First-principles data

crystal & symmetry & theory & result \\
\hline
TlBiO₂ (thallium bismuth oxide) & P2₁/m, no. 11 & r²SCAN+rVV10 & computed minimum direct band gap 2.21 eV \\
NaH₂BCO₅ & P2₁, no. 4 & HSE06 & computed minimum direct band gap 7.84 eV \\
LiCaPO₄ (lithium calcium phosphate) & P31c, no. 159 & r²SCAN0 & computed minimum direct band gap 8.12 eV; D_calc 2.95 g/cm³; decomposition energy ΔEd (compound minus competing phases) 5 meV per atom \\
Rb₂CuSb (rubidium copper antimonide) & Cmcm, no. 63 & HSE06 & computed minimum direct band gap 1.91 eV; computed band gap in the presence of spin-orbit coupling 1.86 eV \\
Rb₂NaLuBr₆ (rubidium sodium lutetium bromide) & P2₁/c, no. 14 & HSE06 & computed minimum direct band gap 5.66 eV \\
MgV₂O₄ (magnesium vanadium oxide) & I4₁/a, no. 88 & r²SCAN+U & computed minimum direct band gap 1.57 eV \\
BaLuCuSe₃ (barium lutetium copper selenide) & Cmcm, no. 63 & HSE06 & computed minimum direct band gap 2.07 eV \\
NbTcO₄ (niobium technetium oxide) & P2₁, no. 4 & r2SCAN & computed minimum direct band gap 1.15 eV \\
BiBO₃ (bismuth orthoborate) & P6₃22, no. 182 & HSE06 & computed minimum direct band gap 4.29 eV \\
Cr₅Ga intermetallic & C2/m, no. 12 & HSE06 & computed minimum direct band gap 0.79 eV \\
LiBaSb (lithium barium antimonide) & P6₃/mmc, no. 194 & r²SCANh & computed minimum direct band gap 1.67 eV; D_calc 4.58 g/cm³ \\
KBeH₃ (potassium beryllium hydride) & Pnma, no. 62 & r2SCAN & computed minimum direct band gap 4.74 eV \\
RbFeF₄ (rubidium tetrafluoroferrate(III)) & C2/c, no. 15 & r²SCAN+U & computed minimum direct band gap 3.58 eV \\
PdP2 & C2/c & HSE06 & computed minimum direct band gap 1.39 eV \\
Zr₃Ni₄Sb₄ (zirconium nickel antimonide) & I-42m, no. 121 & PBE & computed minimum direct band gap 1.01 eV \\
CsClF & I4/mcm & r2SCAN & computed minimum direct band gap 3.89 eV \\